Simulation summary

compound  symmetry  method  bulk modulus [GPa]
AuSrBaN  #63  DFT-r2SCAN  46
InLa2N  #63  DFT-r2SCAN  70
SrBrCl  #62  r2SCAN+rVV10  24
Rh3ZrGe2  #194  DFT-r2SCAN  202
Ga4CdSb4Se  #31  r2SCAN+rVV10  55
Zn5Se4S  R3m  r2SCAN+rVV10  70
OsGe  #198  DFT-r2SCAN  196
VSnO2  #12  r2SCAN+U  137